With r2SCAN meta-GGA, we obtain for Nb<sub>3</sub>W<sub>13</sub> (space group Amm2, No. 38) an interband ε<sub>2</sub> at 3 eV of 20 and an interband ε<sub>2</sub> at 5 eV of 22.